DFT results

When nitrogen substituting for oxygen complexed with zinc substituting for aluminum in alpha-alumina in R-3c (charge +1, spin 1/2, about C1 symmetry, nucleus: Al with 6 O at 1.83 to 1.99 Å, 2.87 Å from the atom with the most spin) is calculated with hybrid DFT (HSE06) (remark: this charge is never the stable one; the isotropic part lacks core polarization), the smallest-magnitude principal value of the ²⁷Al hyperfine tensor is 11.8 MHz, the ²⁷Al principal hyperfine constant Aii (middle in magnitude) is 12.3 MHz and the largest-magnitude principal value of the ²⁷Al hyperfine tensor is 18.4 MHz.
We ran hybrid DFT (HSE06) on sulfur substituting for nitrogen complexed with zirconium substituting for aluminum in wurtzite aluminum nitride (charge +1, spin 1/2, about Cs symmetry, nucleus: Al with 4 N at 1.86 to 1.90 Å, 3.23 Å from the atom with the most spin, mean of 2 alike) (remark: the isotropic part lacks core polarization) and found that its smallest-magnitude principal value of the ²⁷Al hyperfine tensor is 5.34 MHz, its ²⁷Al principal hyperfine constant Aii (middle in magnitude) is 5.87 MHz and its largest-magnitude principal value of the ²⁷Al hyperfine tensor is 8.17 MHz.
When Al on Si's site next to interstitial Na in alpha-quartz SiO2 in P3221 (charge +1, spin 1/2, about C1 symmetry, nucleus: Al with 4 O at 1.68 to 1.81 Å, part of the defect, 1.81 Å from the atom with the most spin) is calculated with hybrid DFT (HSE06) (remark: HSE06, which gave the structure, may spread the hole too far; the isotropic part lacks core polarization), the smallest-magnitude principal value of the ²⁷Al hyperfine tensor is -27.0 MHz, the ²⁷Al principal hyperfine constant Aii (middle in magnitude) is -28.7 MHz and the largest-magnitude principal value of the ²⁷Al hyperfine tensor is -29.4 MHz.